Simulation summary

| formula | symmetry | case | method | remark | result | experimental value |
|---|---|---|---|---|---|---|
| (001)Si/Si3N4 structure | - | N atom (bonded to 3 Si at 1.74 to 1.79 Å; 2.7 Å from the defect's centre; 0.4 Å into the Si from the interface) at an N vacancy with added 2 F (charge 0; spin moment 1 μB; at the interface) in a stack | HSE06 ΔSCF | atoms' shifts narrowly missed their lab check; one small model of the interface; the mean of any spin-split line; includes this model's interface dipole | core-level N 1s binding-energy shift (relative to the mean line inside the amorphous Si3N4 without the defect) -0.29 eV | - |
| amorphous In-Zn oxide (In:Zn = 5:1) | - | In atom (bonded to 6 O; 2.97 Å from the defect) at an O vacancy (charge +2; the missing O was bonded to 4 In; nearest metals In at 2.0 Å, In at 2.5 Å, In at 2.9 Å, In at 3.0 Å and Zn at 3.2 Å) | LAK on r2SCAN geometries | such values missed their lab check, which had only other elements; a learned potential made the glass; includes a lasting rearrangement of the glass | quadrupole coupling C_Q of ¹¹⁵In -282 MHz | - |
| Zr diffusion along the (11-21)[1-100] symmetric tilt grain boundary in hcp Ru | - | - | r²SCAN | this method missed its lab check | activation energy including any defect formation (along [1-100]) 3.19 eV; activation energy including any defect formation (along [11-2-6]) 3.20 eV; activation energy in the easiest direction minus the bulk's -1.56 eV; activation energy in the easiest direction minus the bulk's, plus the segregation energy -2.10 eV | - |
| GeS2 in non-crystalline form | - | one CH4 molecule, most stable location in one simulation box, center-to-nearest-atom distance in undisturbed glass: 3.13 Å, shortest contact: H···S 2.91 Å | PBE0-D3(BJ) on r2SCAN+rVV10 geometries | not checked against measurements; a learned potential made the glass | solution energy (from the free gas, negative if bound) -0.24 eV | - |
| tetracation [Ru(NH3)5(H2O)2]⁴⁺ in an aqueous medium | - | capped trigonal prism (CTP), spin singlet | B3LYP-D4/C-PCM with 12 explicit outer waters | - | mean bond length from Ru to ammonia 2.119 Å; mean bond length from Ru to water 2.089 Å; number of hydrogen bonds donated to the outer waters 14; number of hydrogen bonds accepted from the outer waters 1 | - |
| am-InGaZnO4 | - | Ga atom (bonded to 4 O; 2.72 Å from the defect) at an O vacancy (charge +2; the missing O was bonded to 1 In and 2 Zn; nearest metals Zn at 2.0 Å, In at 2.2 Å, Zn at 2.4 Å, Ga at 2.7 Å and Ga at 2.7 Å) | r²SCAN | such values missed their lab check; a learned potential made the glass; the sign means little, as η is near 1 | quadrupole coupling C_Q of ⁷¹Ga 14.9 MHz; field-gradient asymmetry η 0.92 | - |
| wurtzite AlN | P63mc | Mg on Al's site next to Ti on Al's site, charge -1, spin 1/2, about Cs symmetry, nucleus: N with 3 Al at 1.87 Å and 1 Ti at 2.09 Å, 2.09 Å from the atom with the most spin | HSE | - | isotropic ¹⁴N hyperfine coupling a -3.05 MHz; axial ¹⁴N hyperfine coupling b (A∥ = a + 2b) 1.20 MHz; quadrupole coupling eQVzz/h of ¹⁴N 0.29 MHz; field-gradient asymmetry η 0.42; net spin on the atom (in its Voronoi cell) 0.028 electrons; net s spin on the atom (in its PAW sphere) -0.001 electrons | - |
| AlAs | - | Be_Al–Be_Al complex, lowest-energy configuration for each charge state | DD-r2SCAN | not checked against measurements | lowest principal value of the elastic dipole (positive if it expands the crystal) (charge 0) -14.0 eV; middle principal value of the elastic dipole (positive if it expands the crystal) (charge 0) -4.3 eV; highest principal value of the elastic dipole (positive if it expands the crystal) (charge 0) 0.2 eV | - |
| interstitial Hf in amorphous HfO2 | - | q = +4, cell-to-cell mean | DD-PBE0 on r2SCAN geometries | not checked against measurements; a learned potential made the glass; a lower path may be missing; the glass settles at the lowest site, which raises the barrier | barrier to migrate 10 Å from its lowest site 5.18 eV | - |
| a Ge dangling bond (backed by two Si and one Ge) near the interface of SiO2 on relaxed Si0.5Ge0.5(001) | - | 1.4 Å into the Si0.5Ge0.5 from interface 1, total charge 0, reaction: Ge-Cl + H2O → Ge-OH + HCl | r²SCAN | one path at one site in one model; an end point may not be fully relaxed; more than one step, with one saddle converged; not checked against measurements | energy of the transition state relative to the neutral passivated site alone and H2O in the gas 0.89 eV | - |
| interstitial Ni in amorphous TiSi2O6 | - | charge state +1, EF at midgap, averaged over the lowest-energy site of each cell | r2SCAN+rVV10 on r2SCAN geometries | not checked against measurements; a learned potential made the glass; the glass settled further in some cells | solution energy (against bulk Ni) 0.56 eV; solution energy (against a free Ni atom) -4.29 eV | - |
| amorphous In-Zn oxide (In:Zn = 1:2) | - | Zn atom (bonded to 5 O; 2.35 Å from the defect) at interstitial H (charge +1; as a hydroxyl; nearest metals Zn at 2.4 Å, Zn at 2.5 Å, Zn at 2.5 Å, In at 2.6 Å and Zn at 2.6 Å) | HSE06 on r2SCAN geometries | such values missed their lab check; a learned potential made the glass; the sign means little, as η is near 1 | quadrupole coupling C_Q of ⁶⁷Zn -22.7 MHz | - |
| gaseous Rh(NMe2)3 | - | name: tris(dimethylamido)rhodium | G0W0@ωB97X-D3(BJ)//ωB97X-D3(BJ) | not checked against measurements | binding energy of occupied level 13 (counted from the highest, with levels of like energy grouped) 19.7 eV; binding energy of occupied level 14 (counted from the highest, with levels of like energy grouped) 22.5 eV; binding energy of occupied level 15 (counted from the highest, with levels of like energy grouped) 26.9 eV | - |
| bare (-111)-oriented monoclinic ZrO2 surface | - | ordered monolayer of the sulfonic acid C10H5F17O3S (R-SO3H → RSO3* + H*, R = 1H,1H,2H,2H-perfluorodecyl, H* on a surface anion), 3.38 molecules/nm², 3 per cell | BEEF-vdW on rev-vdW-DF2 geometries | this kind of calculation missed its lab check; such changes were mostly too negative | change in work function on coating (the step in the vacuum level, with no band bending) 0.79 eV | - |
| non-crystalline In-Zn oxide of metal composition In:Zn = 1:5 | - | Zn atom (bonded to 4 O at 1.88 to 1.97 Å), defect-free, melt-quenched sample 4 | r²SCAN | such values missed their lab check; a learned potential made the glass | quadrupole coupling C_Q of ⁶⁷Zn -11.4 MHz; field-gradient asymmetry η 0.34 | - |
| amorphous In-Ga oxide (In:Ga = 1:2) | - | O atom (bonded to 3 Ga; 3.97 Å from the defect) at interstitial H (charge +1; as a hydroxyl; nearest metals Ga at 2.4 Å, Ga at 2.4 Å, Ga at 3.0 Å, Ga at 3.1 Å and In at 3.4 Å) | LAK on r2SCAN geometries | such values missed their lab check; a learned potential made the glass | quadrupole coupling C_Q of ¹⁷O 4.92 MHz | - |
| calcium- and titanium-codoped wurtzite GaN, with 16.7% and 16.7% of cation sites occupied, respectively | - | (0001) film biaxially strained by 0%, one Ga32Ca8Ti8N48 SQS, P reversal in 48 f.u., lowest path found, path unconstrained | GGA-PBEsol | not checked against measurements | switching barrier 66.8 meV per formula unit | - |
| lone Mn adatom on bare wurtzite ZnO(10-10) | - | - | transition-state theory on r2SCAN+rVV10 | this method missed its lab check on barriers; the search for paths was incomplete; the adatom is metastable, as it's lower once it enters or rearranges the surface | rate per path of hopping in the easiest direction (25 °C) 1.8e+10 s⁻¹; rate per path of hopping in the easiest direction (100 °C) 5.4e+10 s⁻¹; rate per path of hopping in the easiest direction (250 °C) 1.9e+11 s⁻¹ | - |
| gas-phase dissociative ionization e⁻ + CoH(cod) → CoH⁺ + cod + 2 e⁻ | - | cod: 1,5-cyclooctadiene | r2SCAN-D4//ωB97X-D3(BJ) | not checked against measurements; a ground state's spin is unsure | thermochemical threshold energy at 0 K 10.26 eV | - |
| Ge | Fd-3m | (100) surface, 19.9 Å slab, cut between atomic planes 1.42 Å apart, reconstructed in a cell of 8.03 × 8.03 Å | r²SCAN | - | work function 4.70 eV | Ge (diamond, Fd-3m): work function 4.8 eV |
| protonolysis reaction VCl4(g) + N2H4(g) → V(NH2NH)Cl3(g) + HCl(g) | - | - | transition-state theory with Eckart tunneling on r2SCAN-D4//ωB97X-D3(BJ) | the same calculation in ωB97M-V missed its lab check on rates; overstated, as the saddle lies below the reactants | log10 of the rate constant in cm³ molecule⁻¹ s⁻¹ (100 °C, high-pressure limit) -10.1; log10 of the rate constant in cm³ molecule⁻¹ s⁻¹ (200 °C, high-pressure limit) -11.0; log10 of the rate constant in cm³ molecule⁻¹ s⁻¹ (300 °C, high-pressure limit) -11.5; log10 of the rate constant in cm³ molecule⁻¹ s⁻¹ (400 °C, high-pressure limit) -11.9 | - |
| tetragonal (P42/nmc) phase of HfO2 doped with Sc on 6.25% of cation sites, with 1.56% of the O sites vacant for charge compensation | - | in-plane lattice fixed to the polar phase's (111) plane at -1% biaxial strain, most stable orientation of this phase, one Hf30Sc2O63 special quasirandom structure | DFT-LDA | the same calculation in r2SCAN+rVV10 missed its lab check; the tetragonal cell is distorted, and is tetragonal only on average | energy relative to the polar Pca21 film 31.9 meV per formula unit | - |
| β-Si3N4(0001) surface with 6.0 NH2/nm² and 6.0 NH/nm² | - | reaction N-Zr(NEtMe)3* + NH3 → N-Zr(NH2)(NEtMe)2* + HNEtMe (co-reactant's ligand exchange; following N-H* + Zr(NEtMe)4 → N-Zr(NEtMe)3* + HNEtMe; the grafted Zr is bonded to one NH and one NH2 of the surface), 1.50 nm² slab cell | transition-state theory on ωB97M-V//r2SCAN+rVV10 with a CCSD(T) cluster correction | r2SCAN+rVV10 missed its lab check on barriers | log10 of the rate constant of crossing the barrier in s⁻¹ (from the adsorbed state, 300 °C) 4.9; log10 of the rate constant of crossing the barrier in s⁻¹ (from the adsorbed state, 400 °C) 6.1 | - |
| gaseous GaH2(NMe3) | - | name: dihydrido(trimethylamine)gallium | binary-encounter-Bethe (BEB) theory on G0W0 levels//ωB97X-D3(BJ) | this method missed its lab check | peak total electron-impact ionization cross section 15.7 Å² | - |